At the harmonic transition-state theory on optB88-vdW//rev-vdW-DF2 level, the reaction IrH(PF$_{3}$)$_{3}$* → IrH(PF$_{3}$)$_{2}$* + PF$_{3}$* on Si-terminated IrSi(011) (axes b < a < c) (remark: the same calculation in rev-vdW-DF2 missed its lab check on barriers) shows a log10 of the forward rate constant in s⁻¹ (200 °C) of 4.0, a log10 of the forward rate constant in s⁻¹ (300 °C) of 5.7, a log10 of the forward rate constant in s⁻¹ (400 °C) of 6.9 and a log10 of the backward rate constant in s⁻¹ (300 °C, per site at unit coverages) of -0.3.

At the LAK on r2SCAN geometries level, interstitial H (charge 0; as H on metal; nearest metals Zn at 1.8 Å, Zn at 1.9 Å, Zn at 3.0 Å, Ga at 3.2 Å and Zn at 3.3 Å) in amorphous gallium zinc oxide with an atomic Ga:Zn ratio of 1:1 (remark: not checked against measurements; a learned potential made the glass; the structure isn't a minimum in HSE06; this form is never the stable one in HSE06) shows a standard deviation of the whole ESR pattern from In, Ga and H hyperfine splittings of 12.8 mT, a standard deviation of the whole ESR pattern from In, Ga and H hyperfine splittings (without the nucleus that adds most) of 1.5 mT and a participation ratio of the spin (as a share of a cell of about 160 atoms) of 0.054.

At the r²SCAN level, C trapped at a vacancy of Al in NiAl (Pm-3m) (C next to 5 Ni and 1 Al, host Ni displaced off the lattice sites, including the vacancy's formation, C taken from CH4 with release of H2, removed Al referred to the pure element) (remark: not checked against measurements) shows a solution energy (without zero-point energy) of 5.47 eV and a solution energy (with zero-point energy) of 4.91 eV.

At the r2SCAN with HSE06 band edges level, substitutional niobium on the carbon site (Nb$_{\mathrm{C}}$) in 3C-carborundum (at the chemical-potential limit giving the lowest formation energy, Δμ(Nb) = -1.08 eV, Δμ(C) = -0.33 eV (elemental references)) (remark: not converged with the cell's size; an unsure finite-size correction; not checked against measurements) shows a formation energy with Fermi level at valence band top (charge +3) of 5.70 eV.

At the r2SCAN+rVV10 level, the etch step (*O)2SiF2 + CH3F(g) → (*O)SiF3 + *OCH3 (CH3F breaking the Si-O back bond; once the site has reacted with 1 HF) on amorphous SiO$_{2}$ slab terminated with OH at an areal density of 4.1 nm⁻² (at the Si atom initially bonded to two F (1.57, 1.58 Å) and two O (1.60, 1.61 Å), 1.61 Å bond cleaved, 1.45 nm² surface cell) (remark: this method missed its lab check on barriers; one patch of a glass that a learned potential made; one site of one small amorphous model; the surface is metastable, as it has a lower form) shows an activation barrier (from the adsorbed state) of 2.30 eV, a transition-state energy (relative to the separated reactants) of 1.89 eV, a reverse barrier of 2.38 eV and an overall barrier (largest rise from any state to a later one) of 2.30 eV.

According to transition-state theory on r2SCAN+rVV10, the reaction C4H10O3P* + H2 → BuPO3H2 + H* at a full inhibitor layer of butylphosphonic acid (bound by BuPO3H2 + OH* → PC4H10O3* + H2O; 5.6 per nm²) on Cu$_{2}$O(100) surface bearing 5.6 bridging OH groups per nm², representing the native oxide of copper (cell footprint 1.43 nm², gas pressure set to 10 Pa) (remark: this method missed its lab check on layers' densities and losses; a higher saddle may lie on the way; a lower path may exist) has a log10 of the reverse rate constant in s⁻¹ (250 °C) of 5.0 and a log10 of the reaction probability per collision (250 °C) of -16.8.

At the DD-PBE0 level, substitutional F on the O site in amorphous In-Zn-O (In:Zn = 2:1) (site: O, original bonds: O–In 2.05 Å, O–In 2.11 Å, O–In 2.13 Å) (remark: a learned potential made the glass; not checked against measurements; one site in one model) shows a reaction energy of filling the O vacancy (negative if favourable) (from ½F2, charge 0 when empty and +1 when filled, Fermi level at the conduction band minimum) of -4.12 eV and a reaction energy of filling the O vacancy (negative if favourable) (from ½F2, charge +2 when empty and +1 when filled, Fermi level at the conduction band minimum) of -4.36 eV.

At the r2SCAN+rVV10 on rescaled rev-vdW-DF2 geometries level, Al in place of one Sc atom 2.6 Å below the Sc-terminated ScSi(010) surface (axes c < a < b) (remark: the same calculation in rev-vdW-DF2 missed its lab check on pure metals; reference state: run without spin, though it may be magnetic) shows a segregation energy (from the like site 4.8 Å deep, negative if this site is favored) of 0.05 eV.

At the rev-vdW-DF2//r2SCAN+rVV10 level, the reaction Co* + 2 Cl* → Co vacancy + CoCl2(g) at a top Co atom (originally bonded to 5 Cl) on (10$\bar{1}$4) surface of CoCl$_{2}$ (1.49 nm^2 surface supercell) (remark: not checked against measurements) shows a desorption energy of the etch product of 2.12 eV.

According to RPBE, B trapped at a vacancy in Co (P63/mmc) (ferromagnetic, B next to 12 Co) (remark: rough, from a coarse k-mesh) has a relaxation volume of -6.0 Å³.

According to B3LYP-D4/C-PCM with 12 explicit outer waters, [Ni(C$_{6}$H$_{5}$O$_{3}$)(H$_{2}$O)$_{4}$]⁺ in aqueous solution (octahedral, triplet, ligand bound by 1 carbonyl O and 1 phenolic O; ligand, in any protonation state: maltolate) has a mean bond length from Ni to the ligand's phenolic O of 2.065 Å, a mean bond length from Ni to the ligand's carbonyl O of 2.074 Å, a mean bond length from Ni to water of 2.113 Å, a number of hydrogen bonds donated to the outer waters of 8 and a number of hydrogen bonds accepted from the outer waters of 6.

According to r2SCAN+rVV10, a loss peak (mostly the C-H stretch of CH bonded to three C) in the infrared difference spectrum (after less before, reacting groups only, field normal to the surface, 20 cm-1 line width) of the step C-H* + MoO2Cl2 → C-MoO2Cl* + HCl on H-terminated diamond(111) (one H per surface C atom) (supercell cross-section 0.9 nm²) (remark: not checked against measurements; the product may have lower forms) has an infrared intensity lost (per cell, as that of one line of the same height) of 76 km/mol.

According to PBE0-D3(BJ)//ωB97X-D3(BJ), the gas-phase ion-pair formation e⁻ + CH2=C=O → CO⁺ + CH2⁻ + e⁻ (parent molecule: ketene) (remark: not checked against measurements) has a thermochemical threshold energy at 0 K of 17.05 eV.

At the PBE0-D3(BJ)//ωB97X-D3(BJ) level, the gas-phase ion-pair formation e⁻ + tBuSH → StBu⁺ (rearranged) + H⁻ + e⁻ (parent molecule: tert-butanethiol) (remark: not checked against measurements) shows a thermochemical threshold energy at 0 K of 9.32 eV.

According to r2SCAN+rVV10, zb-AlN:Sc with Sc on 50% of cation sites (zero external stress, random alloy modelled by one Al$_{24}$Sc$_{24}$N$_{48}$ SQS) has a lattice constant a of 4.614 Å.

According to ωB97M-V//r2SCAN+rVV10, a neutral P atom on N's site in bare GaN(10$\bar{1}$0) (periodic surface cell, 1.32 nm²) (remark: r2SCAN+rVV10 missed its lab check) has a segregation energy from the sixth atomic layer to the top atomic layer (negative if favourable) of -2.35 eV, a segregation energy from the sixth atomic layer to the second atomic layer (negative if favourable) of -0.56 eV, a segregation energy from the sixth atomic layer to the third atomic layer (negative if favourable) of -0.29 eV and a segregation energy from the sixth atomic layer to the fourth atomic layer (negative if favourable) of -0.04 eV.

At the B3LYP-D4/C-PCM level, the first saddle point along the Hf–O bond-breaking path for Hf(OH)$_{3}$-OHf(OH)$_{3}$ (HfO$_{2}$ cluster model) + HF + H$_{3}$O⁺ in water (3 further explicit waters, etchant at 1 mol/L, its parts already together, a path on which the metal first binds the new group; at this point: Hf-F forms) shows a Hf-O distance (bond to the leaving group) of 2.130 Å, a magnitude of the imaginary frequency of 135 cm-1, a Hf-F distance (forming bond) of 2.859 Å and an angle between the forming bond and the bond to the leaving group of 67 degrees.

According to RPBE ΔSCF on r2SCAN+rVV10 geometries, an F atom (bonded to 2 W of the surface; one of 2 alike) of reacted F2 (split into 2 × F (on W)) on bare W(110) (coverage 0.88 per nm²) (remark: its lab check passed, but had no case like this; other products may be lower) has a core-level F 1s binding energy (from the Fermi level, calibrated to one measured line) of 684.38 eV.

At the B2GP-PLYP-D3(BJ)//ωB97X-D3(BJ) level, the dipolar dissociation (DD) channel e⁻ + AlFI$_{2}$ → I⁻ + [AlFI]⁺ + e⁻ (gas phase) (remark: not checked against measurements) shows a thermochemical threshold energy at 0 K of 8.19 eV.

According to r²SCAN, substitutional N at the O site in a-InGaZnO with In:Ga:Zn = 2:1:3 (at an O site originally bonded to Ga at 1.86 Å, Zn at 1.95 Å, Ga at 1.95 Å) (remark: a learned potential made the glass; not checked against measurements, and a related check on crystals missed; one site in one model) has a transition level above valence band (+1/-1) of 0.56 eV.

According to transition-state theory on r2SCAN+rVV10, the reaction Si-Si + H2O → Si-OH + H-Si of one molecule with one Si-Si bond in amorphous Si$_{44}$O$_{66}$ (SiOₓ, x = 1.5) (at one 2.42 Å bond picked for a low transition state and for a low product, with the attacked Si bonded to 2 O and 2 Si, and the leaving Si to 2 O and 2 Si at angles of 102°, 111° and 117° to the bond) (remark: not checked against measurements; the glass is a bond-switching model; no tunnelling or back reaction) has a log10 of the prefactor in s⁻¹ (including the zero-point term, 900 °C) of 13.1.

According to r²SCAN, hydrogen trapped by the silicon vacancy in zirconium disilicide (Cmcm) (symmetry-distinct Si site of lowest energy, 2 H–Zr and 2 H–Si contacts, vacancy creation included, H$_{2}$ gas and elemental Si as reservoirs) (remark: not checked against measurements) has a solution energy (without zero-point energy) of 0.87 eV and a solution energy (with zero-point energy) of 0.88 eV.

According to r2SCAN+rVV10, an inhibitor layer of pivalic acid (bound by tBuCOOH → C5H9O* + O* + ½ H2) on bare Mo(110) (1.54 nm² cell, 0.7 molecules per nm²) (remark: the first product reacted further) has a mean length of the C-Mo bonds to the surface of 2.28 Å, a mean length of the O-Mo bonds to the surface of 2.21 Å, a mean Bader charge of a molecule's largest adsorbed fragment of -1.20 e and a change in the cell's dipole moment from the uninhibited surface (positive if its positive end points outward) of 0.36 e Å.

According to r2SCAN+rVV10, a free-standing (001) slab of tetragonal (P42/nmc) Hf$_{0.5}$Zr$_{0.5}$O$_{2}$ with 6 cation layers (indices in the a, b, c = 3.6, 3.6, 5.2 Å setting, Hf/Zr alternating plane by plane, after adsorption of 2 HCl per side per 26 Å² cell) (remark: not checked against measurements) has a mean bond length of Cl bound to 1 cation (at the surface) of 2.49 Å, a mean Bader charge of Cl bound to 1 cation (at the surface) of -0.66 e, a mean bond length of O bound to 4 cations (at the surface) of 2.21 Å, a mean Bader charge of O bound to 4 cations (at the surface) of -1.33 e, a mean bond length of OH bound to 2 cations (at the surface) of 2.08 Å and a mean Bader charge of OH bound to 2 cations (at the surface) of -0.65 e.

According to ωB97X-D3(BJ), gaseous HfCpMe3⁺ (doublet, cation of: (cyclopentadienyl)trimethylhafnium) has a zero-point energy of 5.060 eV.

According to GGA-PBEsol, RP-phase Sr$_{5}$Ti$_{4}$O$_{13}$ ((001) film at -0.5% biaxial strain, space group Ccce, the ideal Ruddlesden-Popper cell's axes a ≤ b, single domain at 0 K and fixed strain) (remark: the same calculation in r2SCAN+rVV10 missed its lab check) has a mean static permittivity of 313, a static permittivity normal to the film of 55.8, a static permittivity along a of 441, a static permittivity along b of 441 and a static permittivity along c of 55.8.

At the HSE06 level, a magnesium vacancy (V$_{\mathrm{Mg}}$) in magnesium monoxide (ground-state structure at each charge state q) (remark: not checked against measurements) shows a transition level above valence band (-1/-2) of 1.05 eV, a pressure coefficient of the transition level's height above the valence band (-1/-2) of 11 meV/GPa and a pressure coefficient of the transition level's depth below the conduction band (-1/-2) of 53 meV/GPa.

At the scalar-relativistic r2SCAN level, an isolated pair of neutral Sc and Xe atoms (lowest electronic state found, spin-unrestricted) shows a net number of unpaired spins (1.4 Å apart) of 3, a net number of unpaired spins (1.5 Å apart) of 1, a net number of unpaired spins (1.6 Å apart) of 1, a net number of unpaired spins (1.8 Å apart) of 1 and a net number of unpaired spins (2 Å apart) of 1.

According to r2SCAN-D4//PBE0-D3(BJ), the gas-phase reaction InH2(NEt2) → InH + HNEt2 (remark: not checked against measurements) has an activation enthalpy at 298 K (one step) of 168.6 kJ/mol.

At the HSE06-D3(BJ)//r2SCAN+rVV10 level, the reaction O-H* + SiMe3Cl → O-SiMe3* + HCl (first ligand exchange) on hydroxylated α-Al2O3(0001), with 15.3 bridging OH per nm² (1.37 nm² cell) (remark: r2SCAN+rVV10 missed its lab check on barriers; a lower path may exist) shows an activation barrier (from the adsorbed state) of 1.77 eV, a transition-state energy (relative to the separated reactants) of 1.15 eV and an overall barrier (largest rise from any state to a later one, desorption included) of 1.77 eV.

According to r2SCAN+rVV10, wurtzite Al$_{0.83}$Sc$_{0.17}$N with 2.08% La on the cation sublattice (zero external stress, random alloy modelled by one Al$_{39}$Sc$_{8}$LaN$_{48}$ SQS) (remark: this method missed its lab check) has an electromechanical coupling kt² of 12.0 %.

According to r2SCAN+rVV10, fluorinated bixbyite In2O3(111), with 3.4 bridging F per nm², after adsorbing 0.6 HF per nm² (1.78 nm² cell) has a mean Bader charge before the modification (surface In bonded to 1 F of the added atoms) of 1.90 e, a mean Bader charge after the modification (surface In bonded to 1 F of the added atoms) of 1.95 e, a mean length of the intact back bonds to O before the modification (surface In bonded to 1 F of the added atoms) of 2.159 Å and a mean length of the intact back bonds to O after the modification (surface In bonded to 1 F of the added atoms) of 2.210 Å.